First-principles data

We ran LAK on r2SCAN geometries on an In atom (bonded to 6 O at 2.10 to 2.56 Å) in amorphous In-Ga-O with In:Ga = 2:1 (melt-quench model no. 3, without defects) (remark: such values missed their lab check, which had only other elements; a learned potential made the glass) and found that its ¹¹⁵In quadrupole coupling C_Q (eQV_zz/h) is 91 MHz.